| compound | symmetry | case | theory | remark | result |
|---|---|---|---|---|---|
| cubic Si | #227 | Ge_Si at the extrinsic Frank partial, Burgers vector 1/3⟨111⟩, line along ⟨110⟩, fault plane (111), core structure: 5/7 ring, with every atom fourfold, one defect per 15.4 Å of line | dielectric-dependent r2SCAN hybrid on r2SCAN geometries | the same calculation in r2SCAN missed its lab check | Eb to the dislocation (q = 0, Eb > 0 attractive) 0.13 eV |
| cubic GaAs | #216 | S_As substitutional defect at a 90° Shockley partial with Ga core, Burgers vector 1/6⟨112⟩, line along ⟨110⟩, glide plane (111), core structure: glide set, with the double-period reconstruction, one defect per 16.0 Å of line | HSE06 on r2SCAN geometries | the same calculation in r2SCAN missed its lab check in Si; includes the potential of a charged line, which depends on the cell | segregation energy to the dislocation with EF at VBM + 0.45 eV, sign chosen so that positive means attraction 0.61 eV; segregation energy to the dislocation with EF at VBM + 1.19 eV, sign chosen so that positive means attraction 0.61 eV |
| Cu | Fm-3m | Ge on Cu's site at the 1/2⟨110⟩ edge dislocation, Burgers vector 1/2⟨110⟩, line along ⟨112⟩, glide plane (111), one defect per 8.7 Å of line | RPBE on PBEsol geometries | the same calculation in r2SCAN missed its lab check | dislocation binding energy Eb (Eb > 0 means attraction) 0.13 eV |
| W | Im-3m | Al on W's site at the 1/2⟨111⟩ 71° mixed dislocation, Burgers vector 1/2⟨111⟩, line along ⟨111⟩, glide plane (110), one defect per 8.2 Å of line | RPBE on PBEsol geometries | the same calculation in r2SCAN missed its lab check | dislocation binding energy Eb (Eb > 0 means attraction) 0.62 eV |
| hexagonal SiC | #186 | F dopant on the C sublattice at the Si core of the 30° Shockley partial on the basal plane, 4H polytype, Burgers vector 1/3⟨1-100⟩, line along ⟨11-20⟩, glide plane (0001), core structure: glide set, with its core atoms paired along the line, one defect per 12.3 Å of line | r²SCAN | this method missed its lab check in Si | segregation energy to the dislocation with EF at VBM + 0.44 eV, sign chosen so that positive means attraction 1.23 eV; segregation energy to the dislocation with EF at VBM + 2.44 eV, sign chosen so that positive means attraction 2.74 eV |
| cubic Mo | #229 | P solute substituting for Mo at the edge dislocation with Burgers vector 1/2⟨111⟩, 1/2⟨111⟩(110) slip system, dislocation line along ⟨112⟩, one defect every 7.7 Å along the dislocation | RPBE on PBEsol geometries | the same calculation in r2SCAN missed its lab check in other metals | dislocation binding energy Eb (Eb > 0 means attraction) 1.60 eV |
| GaN | P63mc | S on N's site at the threading edge (a-type) dislocation, Burgers vector 1/3⟨11-20⟩, line along [0001], glide plane (1-100), core structure: 5/7 ring, one defect per 10.4 Å of line | r²SCAN | this method missed its lab check in Si | Eb to the dislocation (q = +1, Eb > 0 attractive) 1.67 eV |
| hexagonal Ru | #194 | zinc on the ruthenium site at the prism-plane a-type edge dislocation, dislocation with 1/3⟨11-20⟩ Burgers vector on the (1-100) slip plane, line sense along [0001], supercell length 8.5 Å per defect along the line | GGA-PBEsol | the same calculation in r2SCAN missed its lab check in other metals | dislocation binding energy Eb (Eb > 0 means attraction) 1.08 eV |
| Ge | Fd-3m | Ge vacancy at the 30° Shockley partial, Burgers vector 1/6⟨112⟩, line along ⟨110⟩, glide plane (111), core structure: glide set, with its core atoms paired along the line, one defect per 16.1 Å of line | HSE06 on r2SCAN geometries | the same calculation in r2SCAN missed its lab check in Si; an electronic state is unsure | segregation energy to the dislocation with EF at VBM + 0.11 eV, sign chosen so that positive means attraction 1.46 eV; segregation energy to the dislocation with EF at VBM + 0.61 eV, sign chosen so that positive means attraction 1.17 eV |